DFT results

MACE-MPA-0+D3(BJ) (machine-learned potential) gives ScIn2Cu3O6 in C2/m a transverse speed of sound in a polycrystal of 2.417 km/s and an elastic Debye temperature of 339.5 K.

PET-MAD-S 1.6+D3(BJ) (machine-learned potential) gives ordered Ba₁.₂₅Sr₀.₇₅ZnS₃ in Pm a transverse speed of sound in a polycrystal of 2.592 km/s and an elastic Debye temperature of 292.6 K.